Calculated properties

Within r2SCAN, a palladium substitutional on gallium in zinc-blende GaAs (space group F-43m) (spin-polarized, total moment 3 μB at charge state 0 and 2 μB at charge state -1) (remark: the spin is unsure; this method missed its lab check) is found to have a trap level E_t − E_v (0/−) of 0.42 eV and a trap depth E_c − E_t (0/−) of 0.53 eV.
Within HSE06, fluorine at an interstitial site in Aurivillius-phase SrBi2Ta2O9 (space group Cmc21) (remark: a lower state may be missing; the host's gap is unsure; the guest may have taken a host atom's site; this method missed its lab check) is found to have a trap level E_t − E_v (4+/+) of 1.09 eV, a trap depth E_c − E_t (4+/+) of 2.67 eV, a trap level E_t − E_v (+/−) of 1.64 eV and a trap depth E_c − E_t (+/−) of 2.12 eV.
A selenium substitutional on oxygen in WO3 (space group P21/c) (occupying 4e with 2 W neighbours at an average 1.97 Å) was studied in r2SCAN with HSE06 band edges (remark: a lower state may be missing; a charge may not be stable; an unsure finite-size correction; the host's gap is unsure), where its trap level E_t − E_v (6+/4+) equals 2.21 eV and its trap depth E_c − E_t (6+/4+) equals 0.90 eV.
Within HSE06, Tc on Zr's site in monoclinic ZrO2 (space group P21/c) (net spin 1 μB at charge +2 and 2 μB at charge +1) is found to have a trap level E_t − E_v (2+/+) of 1.21 eV and a trap depth E_c − E_t (2+/+) of 4.08 eV.
Within DD-RSH-CAM, a zirconium substitutional on zinc in ordered Mg0.125Zn0.875Se (space group F-43m) (ordered compound, not a random alloy, Wyckoff site 4b, 4 × Se at d_avg = 2.47 Å) (remark: less sure for a partly filled d or f shell) is found to have a trap level E_t − E_v (2+/+) of 1.63 eV, a trap depth E_c − E_t (2+/+) of 1.58 eV, a trap level E_t − E_v (+/0) of 2.60 eV and a trap depth E_c − E_t (+/0) of 0.60 eV.
Within HSE06, a tungsten substitutional on hafnium in HfSiO4 (space group I41/amd) (remark: spin-orbit coupling matters here, and is left out; less sure for a partly filled d or f shell; the host's gap may be too narrow) is found to have a trap level E_t − E_v (−/4−) of 6.56 eV and a trap depth E_c − E_t (−/4−) of 0.68 eV.
An aluminum substitutional on gallium paired with an oxygen vacancy defect in beta-Ga2O3 (space group C2/m) (mean bond lengths 2.00 Å to the 6 O neighbours of the Ga site and 2.01 Å to the 4 Ga neighbours of the O site, net magnetization 0 μB at charge +2 and 1 μB at charge +1, metastable configuration of charge +1) was studied in r2SCAN (remark: one charge is never the lowest (negative U); it has rearranged away from the named sites; the pair isn't bound at some charges; this method missed its lab check), where its trap level E_t − E_v (2+/+) equals 2.93 eV and its trap depth E_c − E_t (2+/+) equals 0.09 eV.
A mercury substitutional on indium in bixbyite In2O3 (space group Ia-3) (6-fold O-coordinated In site, mean distance 2.19 Å, total magnetic moment 0 μB for q = +1 and 1 μB for q = 0) was studied in HISS (remark: this method missed its lab check), where its trap level E_t − E_v (+/0) equals 1.24 eV and its trap depth E_c − E_t (+/0) equals 2.31 eV.
Within r2SCAN, P on Al's site in wurtzite AlN (space group P63mc) (net spin 1 μB at charge +1 and 0 μB at charge 0, in a metastable form at charge 0) (remark: one charge is never the lowest (negative U); this method missed its lab check) is found to have a trap level E_t − E_v (+/0) of 2.99 eV and a trap depth E_c − E_t (+/0) of 1.92 eV.
Ni on In's site in InAl3As4 (space group P-43m) (an ordered alloy) was studied in HSE06 (remark: less sure for a partly filled d or f shell; this method missed its lab check), where its trap level E_t − E_v (0/−) equals 0.41 eV, its trap depth E_c − E_t (0/−) equals 1.74 eV, its trap level E_t − E_v (−/2−) equals 1.71 eV and its trap depth E_c − E_t (−/2−) equals 0.45 eV.
A rhenium substitutional on zinc in ordered Mg0.5Zn0.5O (space group Pmc21) (ordered phase of the alloy) was studied in r2SCAN with HSE06 band edges (remark: spin-orbit coupling matters here, and is left out; less sure for a partly filled d or f shell; a charge may not be stable; an unsure finite-size correction; the host's gap may be too narrow), where its trap level E_t − E_v (4+/3+) equals 0.07 eV and its trap depth E_c − E_t (4+/3+) equals 3.79 eV.
Within r2SCAN+rVV10, Cd on W's site in free-standing monolayer 2H-WS2 (remark: such values missed their lab check) is found to have a trap level E_t − E_v (+/0) of 0.13 eV, a trap depth E_c − E_t (+/0) of 1.85 eV, an ε(+1/0) vs. vacuum of -5.82 eV, a trap level E_t − E_v (0/−) of 1.17 eV, a trap depth E_c − E_t (0/−) of 0.81 eV and an ε(0/-1) vs. vacuum of -4.79 eV.
Mo_i in amorphous Al2O3 (most stable site in each amorphous cell, cell-averaged) was studied in r2SCAN+rVV10 on r2SCAN geometries (remark: not checked against measurements; a learned potential made the glass), where its trap level E_t − E_v (2+/0) equals 3.22 eV.
Within r2SCAN, a chlorine substitutional on selenium paired with an indium substitutional on zinc in zinc-blende ZnSe (lowest formation energy configuration for each q) (remark: the pair may not be bound; not checked against measurements) is found to have a trap level E_t − E_v (2+/0) of 1.22 eV, a pressure coefficient of the (+2/0) transition level relative to the valence band maximum of -35 meV/GPa and a pressure derivative of the (+2/0) level depth below the conduction-band minimum of 101 meV/GPa.
Platinum at an interstitial site in α-Al2O3 (net magnetization 1 μB (q = -1), 0 μB (q = -2), metastable geometry for q = -1) was studied in r2SCAN (remark: one charge is never the lowest (negative U); this method missed its lab check), where its trap level E_t − E_v (−/2−) equals 3.71 eV and its trap depth E_c − E_t (−/2−) equals 3.44 eV.
A boron substitutional on gallium in ordered Ga0.125Al0.875N (space group Cm) (ordered phase of the alloy) was studied in DD-RSH-CAM, where its trap level E_t − E_v (+/0) equals 1.27 eV and its trap depth E_c − E_t (+/0) equals 4.71 eV.